Calculated properties

According to RPBE ΔSCF on r2SCAN+rVV10 geometries, a surface Ti atom (bonded to 5 N, and to 2 N of the adsorbate; 0.2 Å above the adsorbate-free surface's top heavy atom) beside intact adsorbed N2O on bare (100) face of TiN (coverage = 0.86/nm2) (remark: its lab check passed, but had no case like this; its calibration, in a metal, may not carry over; at best metastable, as a reacted form is lower) has a Ti 2p3/2 BE (vs. E_F, one-point calibration to experiment) of 455.02 eV.

According to PBEsol ΔSCF on r2SCAN+rVV10 geometries, a surface Ti atom (bonded to 7 Si, and to F of the adsorbate; level with the adsorbate-free surface's top heavy atom; one of 2 alike) beside reacted octafluorocyclobutane (split into F (on Ti), C4F5 (on Ti) and 2 × F (on Si and Ti)) on bare C54-TiSi2(001) (coverage 0.64 per nm²) (remark: its lab check passed, but had no case like this; the thin slab distorts; the surface is metastable, as it has a lower form; its calibration, in a metal, may not carry over; other products may be lower) has a Ti 2p3/2 BE (vs. E_F, one-point calibration to experiment) of 454.01 eV.